Within DFT (r2SCAN), an O atom (bonded to 3 In; 3.15 Å from the defect) at interstitial H (charge -1; as a hydroxyl; nearest metals Ga at 2.4 Å, In at 2.7 Å, In at 2.8 Å, In at 2.8 Å and In at 3.2 Å) in a-In-Ga-O (cation ratio In:Ga = 2:1) (remark: such values missed their lab check; a learned potential made the glass; it may ionize in a larger cell; metals trap two of the electrons, and in HSE06 such forms are almost never as stable as charge +1) is found to have a NQCC C_Q for ¹⁷O of 4.70 MHz and an electric field gradient asymmetry parameter of 0.13. an V(100) substrate with a pseudomorphic Re coating was studied in r²SCAN+rVV10, where its biaxial strain ε vs. bcc (100) at equal volume per atom (tensile > 0) equals -3.4 %. Within PBE0-D3(BJ) on r²SCAN+rVV10 geometries, the reaction Si-OH + NH3 → Si-NH2 + H2O of one molecule with one Si-OH bond in SiO₂ (amorphous, Si:OH = 6:1, model formula Si₃₆O₇₅H₆) (for the bond with the lowest-lying transition state identified) (remark: barely checked against measurements; the glass is a bond-switching model; probably about 0.2 eV too low, to judge by coupled cluster on molecules) is found to have an activation energy Ea from the lowest-energy pre-reaction state at the bond of 1.11 eV. Within transition-state theory on optB88-vdW//r²SCAN+rVV10, the reaction RuO3(OH)* + H2 → RuHO2(OH)2* on TiN(111), with a full layer of O in the places of the next N, and H on one O in three, carrying the product of O-H* + RuO4 → O* and (RuO4·H)* (0.93 nm² periodic slab, gas held at 10 Pa) (remark: not checked against measurements; the reference surface relaxed to a lower form) is found to have a log10 of the reverse rate constant in s⁻¹ at 250 °C of 2.0. Within LC-ωPBE-D3(BJ)/SMD//B3LYP-D4, the aqueous cleavage of the Ge-Ge bond of GeH2(GeH3)-GeH3 (a cluster model of germanium) by acid hydrolysis with H3O⁺ (3 further explicit waters, etchant at 1 mol/L, an alternative to the lowest path found, dissociative path) (remark: this method missed its lab check; rough, as a constrained structure stands in for a saddle; ωB97M-V's barriers for Ge and SiGe are far above those from measured etch rates) is found to have a free energy of activation ΔG_act (25 °C, max. rise from reactants or any prior minimum) of 200.7 kJ/mol. Within r²SCAN-D4/SMD//B3LYP-D4 with no outer waters and a literature proton hydration energy, the aqueous equilibrium [Bi(C3H4N2)(H2O)7]³⁺ ⇌ [Bi(C3H4N2)(OH)(H2O)4]²⁺ + 2 H2O + H⁺ (ligand, in any protonation state: pyrazole) (remark: the same calculation in ωB97M-V/SMD missed its lab check; the method's mean absolute error on like measurements is 4.0 log units) is found to have a pKa (25 °C) of -1.8. Within optB88-vdW on rev-vdW-DF2 geometries, an ordered monolayer of the carboxylic acid C9H18O2 (R-COOH → RCOO* + H*, R = octyl, H* on a surface anion) on HfO₂(1̄11) (monoclinic, clean surface) (molecular coverage 4.58 nm⁻², 2 per periodic cell) (remark: this kind of calculation missed its lab check; such changes were mostly too negative) is found to have a coating-induced work function change Δφ from the vacuum level shift under flat-band conditions of -1.54 eV. Within r²SCAN+rVV10, polar Pca2₁ Hf₀.₅Zr₀.₅O₂ containing Ga on 6.25% of cation sites together with compensating O-site vacancies on 1.56% of O sites ((001) film, -1% epitaxial strain, one Hf₁₅Zr₁₅Ga₂O₆₃ SQS supercell) (remark: not checked against measurements) is found to have an a-axis lattice constant of 5.191 angstrom, a b of 4.977 angstrom and a lattice constant c of 5.091 angstrom. gaseous Sn(tBu)(NMe2)⁺ (doublet, cation of: (tert-butyl)(dimethylamido)tin) was studied in ωB97X-D3(BJ), where its Hirshfeld charge q(Sn) equals 0.59 e, its Hirshfeld (stockholder) charge of the tertiary butyl group equals 0.37 e, its Hirshfeld partial charge of the N(CH3)2 ligand equals 0.04 e, its unpaired spin population on tin from Hirshfeld analysis equals 0.34, its Hirshfeld spin population on the tert-butyl ligand equals 0.65 and its integrated spin density on the dimethylamido moiety (Hirshfeld partitioning) equals 0.01. Ga2 O3 (C2/m, No. 12) (β-Ga2O3 structure, b < c < a, β = 104°, uniaxial compression along [100], all other stress components relaxed) was studied in DFT (r2SCAN), where its transverse strain ε_[010] under an applied compressive strain of 10% equals 1.0 % and its transverse strain ε_[010] under an applied compressive strain of 12% equals 0.2 %. an extra Rh atom in amorphous Si3N4 (charge +2, Fermi level at mid-gap, mean over cells' lowest sites) was studied in DD-PBE0 on r²SCAN geometries (remark: not checked against measurements; a learned potential made the glass; the guest binds to a flaw of the glass in some cells), where its incorporation energy relative to an isolated Rh atom equals -1.51 eV. The reaction Mo(cht)(CO)3 → C10H7MoO3* + H* (by C-H scission; Mo(cht)(CO)3 = tricarbonyl(cycloheptatriene)molybdenum) on clean Ru(0001) (1.01 nm² periodic slab, gas held at 10 Pa) was studied in transition-state theory on rev-vdW-DF2//r²SCAN+rVV10 (remark: this method missed its lab check on sticking probabilities), where its decadic logarithm of the reaction probability per incident molecule at 250 °C equals 0.0.